{"formula": "SiI2N(CH3)2 adsorbed on Si-terminated ZrSi2(021) (axes c < a < b)", "xc": "rev-vdW-DF2", "remark": "this method missed its lab check; some starts fell apart, so it may be short-lived", "formation energy referenced to gas-phase CH4, NH3, SiH4, HI and H2 [eV]": -1.61}
{"formula": "ScF3(100) (6-fold coordinated site)", "case": "ligand transfer F* + TiCl4 → Cl* + TiFCl3, which hands Cl to a top Sc atom (originally bonded to 6 F), 1.62 nm² surface cell", "xc": "rev-vdW-DF2//r2SCAN+rVV10", "remark": "not checked against measurements", "ΔE of the deepest bound state found vs. the separated reactants [eV]": -1.37, "energy of the separated products relative to the most strongly bound state found [eV]": 1.30}
{"formula": "V_N near the Al0.5Ga0.5N/GaN(0001) interface, with the Al0.5Ga0.5N pseudomorphic", "case": "in Al0.5Ga0.5N, 3.5 Å from interface 1 (GaN (0001), Ga face, against Al0.5Ga0.5N), 2 Al + 2 Ga neighbours", "xc": "HSE06", "remark": "one site in one model; one charge is only metastable; this method missed its lab check", "defect transition level (+1/0) above E_V of GaN [eV]": 3.32, "E_CBM(GaN) − ε(+1/0) [eV]": -0.10, "defect transition level (+1/0) above E_V of Al0.5Ga0.5N [eV]": 3.60, "E_CBM(Al0.5Ga0.5N) − ε(+1/0) [eV]": 0.55, "defect transition level (0/-1) above E_V of GaN [eV]": 3.58, "E_CBM(GaN) − ε(0/-1) [eV]": -0.37}
{"formula": "holmium-doped HfO2 in the polar Pca2_1 phase, Ho on 6.25% of cation sites with compensating V_O on 1.56% of O sites", "case": "mechanically free, single Hf30Ho2O63 SQS, monodomain, long axis as 1, polarization as 3, sign of P taken from the fluorite reference", "xc": "PBEsol", "remark": "not checked against measurements", "piezo coefficient d33 [pm/V]": -2.0, "piezo coefficient d31 [pm/V]": -2.1, "piezo coefficient d32 [pm/V]": -2.0, "piezo coefficient d15 [pm/V]": -2.3, "piezo coefficient d24 [pm/V]": 7.6, "d33,f with in-plane substrate clamping, along c [pm/V]": -3.38}
{"formula": "GaP", "sg": "F-43m", "case": "in shear on (111) along [1-10], other stresses relaxed", "xc": "r2SCAN", "true shear stress at a shear strain of 21% [GPa]": 8.21, "true shear stress at a shear strain of 24.5% [GPa]": 8.97, "true shear stress at a shear strain of 28% [GPa]": 9.39, "true shear stress at a shear strain of 31.5% [GPa]": 9.54, "true shear stress at a shear strain of 35% [GPa]": 9.42, "true shear stress at a shear strain of 38.5% [GPa]": 9.16}
{"formula": "3C-SiC", "case": "C_Si–N_C complex, 3C polytype, charge 0, spin 1/2, about C3v symmetry, nucleus: C with 1 C at 1.56 Å and 3 Si at 1.91 to 1.94 Å, 1.56 Å from the atom with the most spin, mean of 3 alike", "xc": "HSE06", "A(¹³C) principal value (smallest in magnitude) [MHz]": -12.9, "middle principal component of the carbon-13 HFC tensor (ordered by magnitude) [MHz]": -15.0, "A(¹³C) principal value (largest in magnitude) [MHz]": -16.5, "core-polarization contribution to the ¹³C isotropic hyperfine coupling constant [MHz]": 1.50}
{"formula": "A-La2O3", "case": "C_La center, total magnetic moment 2 μB for q = -3 and 1 μB for q = -4", "xc": "HSE06", "remark": "the same atoms are lower as another defect", "mass-weighted structural difference ΔQ = (Σ m_i ΔR_i²)^½ between charge states -3 and -4 [amu^½ Å]": 3.30, "ΔR_max between charge states -3 and -4 [Å]": 0.16}
{"formula": "chlorine-on-oxygen substitutional defect in amorphous indium-gallium-zinc oxide (In:Ga:Zn molar ratio of 5:1:6)", "xc": "HSE06 (relaxed in HSE06)", "remark": "a learned potential made the glass; not checked against measurements; some of the neutral vacancies are shallow in r2SCAN, and may ionise in a larger cell", "standard deviation over sites of the Fermi level, counted upwards from the conduction band minimum, at which the ion takes two electrons and parts into a neutral O vacancy and a distant ion (charge +1) [eV]": 0.35}
{"formula": "CO adsorbed on Mo(110) precovered with 8.9 Cl per nm²", "case": "1.12 nm² cell", "xc": "RPBE//rev-vdW-DF2", "remark": "the same calculation in rev-vdW-DF2 missed its lab check on clean surfaces", "chemisorption or physisorption energy (negative if bound) [eV]": -0.22, "change in adsorbate binding energy from the clean surface (positive = weakened, negative = strengthened) [eV]": 1.23}
{"formula": "Zr-O bond-breaking reaction in wet etching of Zr silicate by aqueous HF (cluster model Zr(OSiH3)2(OH)-OSiH3)", "case": "microsolvated by 3 extra waters, 1 mol/L etchant, metal binds the entering ligand first", "xc": "B3LYP-D4/C-PCM", "remark": "this method missed its lab check; the metal has fewer neighbors than in many solids, so may react far more easily than its film; the metal may hold too few waters; ωB97M-V's barriers on metals are below measured ones; forms with a further bridge, which can be much lower, were left out", "Gibbs free energy increase at 25 °C between the two points that define the ωB97M-V barrier [kJ/mol]": 54.8}
{"formula": "IrSi", "sg": "Pnma, No. 62", "case": "Mn hopping between interstitial positions, lattice parameters b < a < c", "xc": "PBEsol on r2SCAN geometries", "remark": "not checked against measurements", "E_m along [010] [eV]": 1.85, "barrier to migration parallel to the (100) plane [eV]": 1.89, "activation energy for migration in three dimensions [eV]": 2.05, "formation energy of the highest transition state for Mn migration, referenced to bulk Mn [eV]": 3.49}
{"formula": "free-standing (211) slab of antipolar orthorhombic (Pbca) ZrO2 with 5 cation layers", "case": "Miller indices referred to a 10.1 × 5.3 × 5.1 Å cell, under -3% biaxial strain, clean surfaces", "xc": "r2SCAN+rVV10", "remark": "not checked against measurements", "distance between cation planes 1 and 2, counting inward from the surface (average of top and bottom faces) [Å]": 3.095, "distance between cation planes 2 and 3, counting inward from the surface (average of top and bottom faces) [Å]": 3.044}
{"formula": "initially bare Al(110), then modified (added Cl: 8.9 per nm²)", "case": "recoil ejection of AlCl2 from the surface, kick along the outward normal to the group AlCl2 as a whole, which has 2 Al-Cl bonds to the surface and whose Al lies 1.66 Å below the highest atom, 0.90 nm² cell at 0 K, one trajectory after a recoil of 3.123 eV, the departing fragment being the kicked atoms with any ligands that hung on them, less any that have broken away", "xc": "r2SCAN molecular dynamics", "remark": "may be off, as the trajectory didn't conserve energy well", "magnetic moment within the departing fragment's atomic spheres at 251.86 fs [μB]": 0.00, "magnetic moment within the departing fragment's atomic spheres at 318.06 fs [μB]": 0.00, "magnetic moment within the departing fragment's atomic spheres at 582.97 fs [μB]": 0.00}
{"formula": "bixbyite In2O3", "case": "Ga_In–V_In complex, 6-fold O-coordinated In site (mean distance 2.19 Å) and 6-fold O-coordinated In site (mean distance 2.19 Å), total magnetic moment 0 μB for q = -1 and 1 μB for q = -2, metastable configuration for q = -1", "xc": "HISS", "remark": "one charge is never the lowest (negative U); this method missed its lab check", "double acceptor level (-/2-) above E_v [eV]": 2.75, "double acceptor level (-/2-) below E_c [eV]": 0.80}
{"formula": "GaSb", "case": "Si_Sb–V_Sb complex, lowest-energy configuration for each charge state", "xc": "HSE06", "remark": "a charge isn't stable at this strain; not checked against measurements", "(+2/0) charge transition level above the VBM at -1.5% hydrostatic volume change [eV]": -0.022, "defect level (+2/0) above E_v with -2% biaxial strain in the (001) plane, in the energetically preferred orientation [eV]": -0.229, "(+2/0) charge transition level above the VBM at -1% strain under uniaxial stress along [110], most favorable defect orientation [eV]": -0.059}
{"formula": "ZrO2 (polar orthorhombic, No. 29) doped with Al and V on 3.12% and 3.12% of the cation sites respectively", "case": "zero external stress, random alloy modelled by one Zr30AlVO64 SQS", "xc": "LDA", "remark": "not checked against measurements", "bulk modulus K (VRH) [GPa]": 207, "G_VRH [GPa]": 98}
{"formula": "elementary step SiCl4* → SiCl3* + Cl* at the Si/Ti-terminated (0001) surface of Ti5Si3", "xc": "harmonic transition-state theory on r2SCAN+rVV10//rev-vdW-DF2", "remark": "the same calculation in rev-vdW-DF2 missed its lab check on barriers; run without spin, with rev-vdW-DF2's change with spin added; the program warned about an electronic state; the barrier may be too low, as DFT didn't follow the whole path", "log10 of the forward rate coefficient in s⁻¹ at 200 °C": 12.1, "log10 of the forward rate coefficient in s⁻¹ at 300 °C": 12.1, "log10 of the forward rate coefficient in s⁻¹ at 400 °C": 12.1, "log₁₀(k_−1/s⁻¹), reverse step, per site with θ = 1 for each reacting adsorbate, T = 300 °C": -10.1, "log10 of the reaction probability per incident gas molecule at 300 °C": 0.0}
{"formula": "dissociation of Ni(cyclo[C(CHCH3)CHCHCHCH])* into Ni* and cyclo[C(CHCH3)CHCHCHCH]* on the Al-terminated Ni2Al3(10-11) surface", "xc": "optB88-vdW//rev-vdW-DF2", "remark": "the same calculation in rev-vdW-DF2 missed its lab check; the surface itself rearranges", "activation energy from the adsorbed reactant [eV]": 1.27}
{"formula": "phosphorus-doped oxide (PSG) with 1 P per 8 Si (Si32P4O74 cell)", "case": "reaction Si-O + H2S → Si-SH + H-O of one molecule with one Si-O bond, after reaction at a typical 1.62 Å bond between the Si under attack (4 O neighbors) and the leaving O (2 Si neighbors, bond angle 148°)", "xc": "r2SCAN+rVV10", "remark": "the glass is a bond-switching model", "QTAIM charge of the attacked Si center [e]": 3.13, "QTAIM charge of the leaving O atom [e]": -1.46, "Bader charge of the molecule-derived S [e]": -0.60, "transferred-H Bader charge [e]": 0.66}
{"formula": "InGaZnO4 (R3m) with H on 1% of the O sites (4.9×10²⁰ cm⁻³)", "case": "crystal with Ga and Zn in separate layers, periodic array of neutral dopants, site beside 1 Ga and 3 Zn, at the undoped r2SCAN lattice, no spin-orbit coupling", "xc": "LAK on r2SCAN geometries", "remark": "not checked against measurements", "carrier group velocity at the Fermi surface divided by that of the pristine host band, corrected for the array's zone folding": 0.93, "unfolded spectral weight at the Fermi level [%]": 96, "hydrogen admixture in the band at the Fermi energy [%]": 0.3, "fraction of the band on the replaced host atom prior to doping, at the Fermi surface [%]": 0.4}
{"formula": "HCl on the Si-terminated (10-12) surface of NbSi2 precovered with 13.7 O/nm²", "case": "surface cell area 1.53 nm²", "xc": "RPBE//rev-vdW-DF2", "remark": "the same calculation in rev-vdW-DF2 missed its lab check on clean surfaces; the surface itself rearranges; the layer rearranges into a lower form than its reference; an adsorbed state may be short-lived; only a state on top of the layer, and a chemisorbed one may have been missed; may include a further rebuilding of the surface", "chemisorption or physisorption energy (negative if bound) [eV]": 0.00}
{"formula": "monolayer SnSe2 on a polar monolayer of α-In2Se3-type In2Te3", "case": "2×2 on √3×√3 cells, rotated by 30°, the polar layer strained to fit, the polar layer's dipole away from SnSe2, which lies on its sixfold side", "xc": "r2SCAN+rVV10", "remark": "not checked against measurements", "valence band maximum relative to the vacuum above (at 0.50 of the way from Γ to K in the supercell's folded zone) [eV]": -5.971, "fraction of the VBM probability density in layer 1 from the bottom [%]": 100, "fraction of the VBM probability density in layer 2 from the bottom [%]": 0.00, "CBM energy vs. upper vacuum level (supercell Γ point) [eV]": -5.269, "layer-projected weight of the conduction band minimum (CBM) on layer 1 from the bottom [%]": 1, "layer-projected weight of the conduction band minimum (CBM) on layer 2 from the bottom [%]": 99}
{"formula": "alpha-Al2O3", "sg": "R-3c, No. 167", "case": "Ge_Al–Y_Al complex, charge -1, atom: O with 2 Al at 1.80 to 1.92 Å, 1 Y at 2.05 Å and 1 Ge at 2.16 Å, 2.0 Å from the defect", "xc": "r2SCAN ΔSCF", "remark": "such values missed their lab check", "O 1s XPS chemical shift relative to the defect-free host [eV]": -1.37, "initial-state O 1s binding-energy shift with respect to the pristine crystal [eV]": -0.89, "ΔE_B(O 1s) due to final-state effects (vs. the pristine host) [eV]": -0.48}
{"formula": "α-cristobalite SiO2(101) slab with single (Q3) silanols at a coverage of 4.9 nm⁻²", "case": "Hf atom (in C8H19HfN2O2; bonded to 2 N and 2 O, and to 2 O of the surface) of the adsorbed product of the step O-Hf(NEtMe)3* + AcOH → O-Hf(NEtMe)2(OAc)* + HNEtMe (earlier: Hf(NEtMe)4 binds at O-H and loses NEtMe as HNEtMe), coverage 0.61 × 10¹⁴ cm⁻²", "xc": "r2SCAN on r2SCAN+rVV10 geometries", "remark": "the product may have lower forms", "Bader charge on Hf in the ground state [e]": 2.49, "atoms-in-molecules (AIM) charge on Hf with the core vacancy present and its charge counted [e]": 2.54, "increase in the adsorbate's Bader electron population with the core hole (an overestimate of the charge transfer)": 0.20}